Computed values

CdYAsSe [C2/m, No. 12] by r2SCAN+rVV10 -> bulk modulus 54 GPa
HgMg3S4 [P-43m, No. 215] by DFT-HSE06 -> calculated least direct gap 2.98 eV